First-principles data

Compound  Symmetry  Case  Method  Remark  Conduction band minimum below the vacuum level [eV]
KPbBi (10-10) surface  P6<sub>3</sub>mc, no. 186  4.0 Å thick film  MVS  -  3.7
Te<sub>2</sub>As<sub>2</sub>S  R-3m, no. 166  freestanding sheet, 2-layer-thick film  rVV10  -  4.4
Cs<sub>4</sub>RhO<sub>4</sub> (010) surface  C2/m, no. 12  6.6 Å thick film  r2SCAN+D3(BJ)-ATM  -  0.7
LaTlI  P-3m1, no. 164  freestanding sheet, 1-layer-thick film  LDA  -  3.9
ordered HfSe<sub>1.25</sub>Te<sub>0.75</sub>  Pm, no. 6  freestanding sheet, 2-layer-thick film  r2SCAN+D3(BJ)  -  5.0
In2Ga4Te5Se  Cm  sheet, 2 layers  LDA  doubtful  4.0
BiSbS3  C2/m  sheet, 1 layer  N12-SX  -  4.4
MgS  P42/mnm  (101) surface, 10.5 Å film  vdW-DF-cx  -  3.2
LaBiO<sub>2</sub>Te (100) surface  I4mm, no. 107  4.0 Å thick film  PBEsol  -  2.9
BeZnS<sub>2</sub>  -  (010) thin film, ≈7-Å-thick layer, film plane {110} in the underlying cubic frame, outermost S exchanged for Te  vdW-DF3-opt2  -  3.3
GaNbO<sub>4</sub> (010) surface  Pnc2, no. 30  9.3 Å thick film  r2SCAN  -  5.5
alpha-ThCl<sub>4</sub> (100) surface  -  6.4 Å thick film  HISS  doubtful: the cells may differ in a second way, such as a distortion that only some of them made, so their differences needn't come from the stated change  3.1